First-principles data

Task: estimate the r2SCAN meta-GGA result for huntite-type neodymium gallium borate.
Answer: K/μ 2.97, longitudinal sound velocity 7.47 km s⁻¹, transverse wave speed cT 3.60 km s⁻¹, mean sound speed 4.05 km s⁻¹, Debye temperature 564 K and minimum lattice thermal conductivity κ_min 1.8 W m⁻¹ K⁻¹

Task: estimate the r2SCAN+rVV10 result for C14H16N2O2S (P-1).
Answer: K/μ 1.79, longitudinal sound velocity 4.07 km s⁻¹, transverse wave speed cT 2.30 km s⁻¹, mean sound speed 2.56 km s⁻¹, Debye temperature 367 K and minimum lattice thermal conductivity κ_min 1.1 W m⁻¹ K⁻¹

Q: What does r2SCAN+rVV10 give for Cs4CdBi2 intermetallic (R-3m)?
A: The K/μ is 2.75, the longitudinal sound velocity is 1.87 km s⁻¹, the transverse wave speed cT is 0.92 km s⁻¹, the mean sound speed is 1.04 km s⁻¹, the Debye temperature is 80 K and the minimum lattice thermal conductivity κ_min is 0.14 W m⁻¹ K⁻¹.

Q: What does r2SCAN meta-GGA give for Ca3LaIr intermetallic (C2/m) (remark: metallic, and in good metals electrons carry most of the heat)?
A: The K/μ is 1.97, the longitudinal sound velocity is 3.29 km s⁻¹, the transverse wave speed cT is 1.81 km s⁻¹, the mean sound speed is 2.02 km s⁻¹, the Debye temperature is 184 K and the minimum lattice thermal conductivity κ_min is 0.36 W m⁻¹ K⁻¹.

Q: What does r2SCAN meta-GGA give for Ta4NbCr (P4/mmm) (remark: metallic, and in good metals electrons carry most of the heat)?
A: The K/μ is 3.10, the longitudinal sound velocity is 4.43 km s⁻¹, the transverse wave speed cT is 2.10 km s⁻¹, the mean sound speed is 2.37 km s⁻¹, the Debye temperature is 274 K and the minimum lattice thermal conductivity κ_min is 0.73 W m⁻¹ K⁻¹.

Q: What does r2SCAN meta-GGA give for the strontium palladium chromium oxide SrPdCr2O8 (P-3)?
A: The K/μ is 1.03, the longitudinal sound velocity is 3.27 km s⁻¹, the transverse wave speed cT is 2.13 km s⁻¹, the mean sound speed is 2.34 km s⁻¹, the Debye temperature is 285 K and the minimum lattice thermal conductivity κ_min is 0.70 W m⁻¹ K⁻¹.

Task: estimate the r2SCAN meta-GGA result for the strontium palladium silicide SrPd5Si2 (Immm) (remark: metallic, and in good metals electrons carry most of the heat).
Answer: K/μ 2.39, longitudinal sound velocity 4.69 km s⁻¹, transverse wave speed cT 2.43 km s⁻¹, mean sound speed 2.72 km s⁻¹, Debye temperature 314 K and minimum lattice thermal conductivity κ_min 0.80 W m⁻¹ K⁻¹

Task: estimate the r2SCAN meta-GGA result for Cr3Rh5 intermetallic (Amm2) (remark: metallic, and in good metals electrons carry most of the heat).
Answer: K/μ 1.88, longitudinal sound velocity 5.88 km s⁻¹, transverse wave speed cT 3.28 km s⁻¹, mean sound speed 3.65 km s⁻¹, Debye temperature 456 K and minimum lattice thermal conductivity κ_min 1.2 W m⁻¹ K⁻¹

Q: What does r2SCAN meta-GGA give for BaAsF5 (Pbcm)?
A: The K/μ is 1.54, the longitudinal sound velocity is 3.38 km s⁻¹, the transverse wave speed cT is 1.99 km s⁻¹, the mean sound speed is 2.21 km s⁻¹, the Debye temperature is 256 K and the minimum lattice thermal conductivity κ_min is 0.62 W m⁻¹ K⁻¹.

Q: What does r2SCAN meta-GGA give for ScNiRh4Ga2 intermetallic (P4/mmm) (remark: metallic, and in good metals electrons carry most of the heat)?
A: The K/μ is 2.31, the longitudinal sound velocity is 5.65 km s⁻¹, the transverse wave speed cT is 2.96 km s⁻¹, the mean sound speed is 3.31 km s⁻¹, the Debye temperature is 411 K and the minimum lattice thermal conductivity κ_min is 1.1 W m⁻¹ K⁻¹.

Task: estimate the r2SCAN+rVV10 result for the calcium yttrium telluride Ca6YTe8 (Fm-3m) (remark: metallic, and in good metals electrons carry most of the heat).
Answer: K/μ 2.11, longitudinal sound velocity 3.62 km s⁻¹, transverse wave speed cT 1.95 km s⁻¹, mean sound speed 2.18 km s⁻¹, Debye temperature 201 K and minimum lattice thermal conductivity κ_min 0.40 W m⁻¹ K⁻¹

Task: estimate the r2SCAN meta-GGA result for ScNi4Zn8 intermetallic (I4/mmm) (remark: metallic, and in good metals electrons carry most of the heat).
Answer: K/μ 2.25, longitudinal sound velocity 5.17 km s⁻¹, transverse wave speed cT 2.73 km s⁻¹, mean sound speed 3.05 km s⁻¹, Debye temperature 383 K and minimum lattice thermal conductivity κ_min 1.1 W m⁻¹ K⁻¹